Computed values

When NbMoCN (space group P3m1) (+1.2% biaxial strain in the (0001) plane) is calculated with PBE, the perpendicular strain ε$_⊥$ along the (0001) normal is -0.563 %.
When BaPtO2 (space group R-3m) is calculated with PBE, the near-Fermi-level density of states (DOS, window half-width ≈ 0.2 eV) is 1.925 states/eV per atom and the average v$_F$ is 1.217 10⁵ m/s.
We ran CHGNet 0.3.0 (machine-learned potential) on Ag$_3$CuCo$_2$Sn$_2$ (space group No. 38) (under uniaxial strain of -3% in the [100] direction) and found that its volume is 17 A^3/atom.
When YSc2N3 (space group I4/mmm) is calculated with PET-OMat-S (machine-learned potential), the Voigt–Reuss–Hill shear modulus is 133.2 GPa, the Young's modulus (Voigt–Reuss–Hill average) is 318.0 GPa, the elastic stiffness coefficient c$_{11}$ is 353.9 GPa, the elastic stiffness coefficient c$_{12}$ is 72.84 GPa, the elastic stiffness coefficient c$_{13}$ is 89.52 GPa and the elastic stiffness coefficient c$_{33}$ is 345.5 GPa.